DFT results

[PBEsol] tetragonal La2Ni4P3 (I-4m2, no. 119), neutral interstitial lanthanum, 36-atom simulation cell: density of states within about 0.4 eV of the Fermi level = 0.396 states/eV per atom
[PBEsol] RuNi3Al4 (P4/mmm), Cu substituting for Ni (next to 8 Al and 6 Ni), 1 in 12: density of states within about 0.4 eV of the Fermi level = 0.451 states/eV per atom
[PBEsol] hexagonal Au2InSn3 (P-6m2, no. 187): density of states within about 0.4 eV of the Fermi level = 0.451 states/eV per atom
[optB88-vdW] orthorhombic Ca2Pt3PdSi4 (C222, no. 21), neutral interstitial platinum, 30-atom simulation cell: density of states within about 0.4 eV of the Fermi level = 0.413 states/eV per atom
[PBEsol] HfZrTi2Si8 (Pm), neutral Si vacancy (site 8 of 8), 24-atom cell: density of states within about 0.4 eV of the Fermi level = 0.318 states/eV per atom
[r2SCAN] Ca4RhPd3 (P4/mmm), neutral Ca vacancy, 32-atom cell: density of states within about 0.4 eV of the Fermi level = 0.397 states/eV per atom
[r2SCAN] tetragonal ZnRu7Si8 (I4/mmm, no. 139), close dopant pair: density of states within about 0.4 eV of the Fermi level = 0.247 states/eV per atom
[HSE06] tetragonal TaRhNiZn (I-4m2, no. 119), titanium incorporated on the tantalum sublattice, 1 in every 8 substituted (remark: doubtful: the average over energy may be far from the value at the Fermi level itself, and can even change the other way): density of states within about 0.4 eV of the Fermi level = 0.196 states/eV per atom